Within DFT (PBEsol), Al1 In4 P5 in I-4 is found to have a hole mass (harmonic mean over directions) of 0.183 m_e, a shear modulus (Hill average) of 34.68 GPa, a Young's modulus (Hill average) of 89.43 GPa, an elastic constant C11 of 109.5 GPa and an elastic constant C12 of 47.11 GPa.
Within MGGAC, Ag2 Au1 F6 Ga1 in C2/m is found to have a hole mass (harmonic mean over directions) of 2.578 m_e.
MgPdF6 in Fm-3m was studied in HLE17 (remark: doubtful), where its hole mass (harmonic mean over directions) equals 3.885 m_e.
Ag3 Nb1 S2 Te2 in Cmm2 was studied in DFT (r2SCAN), where its hole mass (harmonic mean over directions) equals 0.530 m_e and its highest zone-centre vibration of the computed cell equals 393.5 cm⁻¹.
Within DFT (PBEsol), Bi1 Li1 S1 Se1 in R3m is found to have a hole mass (harmonic mean over directions) of 0.980 m_e, a shear modulus (Hill average) of 25.61 GPa, a Young's modulus (Hill average) of 64.32 GPa, an elastic constant C11 of 89.73 GPa and an elastic constant C12 of 29.71 GPa.
Ga4AlP3As2 in R3m was studied in DFT (r2SCAN), where its hole mass (harmonic mean over directions) equals 0.200 m_e.
Within mBEEF, AlGaPBi in Cc is found to have a hole mass (harmonic mean over directions) of 0.131 m_e.
Within DFT (r2SCAN), Se6 Te1 Zn7 in R3m is found to have a hole mass (harmonic mean over directions) of 0.330 m_e.
Within DFT (r2SCAN), Al1 As1 B1 Ga1 In1 N3 in P1 (remark: doubtful) is found to have a hole mass (harmonic mean over directions) of 0.656 m_e.
Ag2 S1 Se3 Y2 in Cm was studied in DFT (PBEsol), where its hole mass (harmonic mean over directions) equals 0.387 m_e, its shear modulus (Hill average) equals 21.16 GPa, its Young's modulus (Hill average) equals 55.63 GPa, its highest zone-centre vibration of the computed cell equals 272.0 cm⁻¹, its energy of mixing from YAgS2 and YAgSe2 in the C2/m structure equals 4.160 meV/atom and its Poisson's ratio (Hill average) equals 0.315.
Within TASK, Li2 O4 Rb2 Si1 in C2/m is found to have a hole mass (harmonic mean over directions) of 2.126 m_e.
Cs1 H3 Na2 in Immm was studied in DFT (PBEsol), where its hole mass (harmonic mean over directions) equals 1.004 m_e, its shear modulus (Hill average) equals 11.62 GPa, its Young's modulus (Hill average) equals 28.37 GPa, its Poisson's ratio (Hill average) equals 0.221 and its longitudinal speed of sound in a polycrystal equals 3.506 km/s.